r2SCAN+D4 gives rhombohedral ZrNBr (R-3m, No. 166) a formation enthalpy of -1.95 eV atom⁻¹.